Calculated properties

PBEsol+SOC predicts that Pt7Ag (Fm-3m) has a calculated energy band gap of 0.00 eV.
r2SCAN+rVV10 predicts that VCr₃B₂ (Fmm2, no. 42) (+0.8% uniaxial strain along [001]) has a V/N of 9.5 Å^3/atom.
LDA gives NaBrF₂ (P6₃/mmc, no. 194) (at 4 GPa) a calculated energy band gap of 1.01 eV.
HSE06 gives wurtzite BAs (P63mc) a calculated energy band gap of 1.76 eV. Experimentally, BAs (zincblende, F-43m) has a band gap of 1.82 eV.